DFT results

| compound | theory | E$_{form}$ [eV per atom] |
|---|---|---|
| Heusler LuPd$_2$Sn | r²SCAN | -0.9 |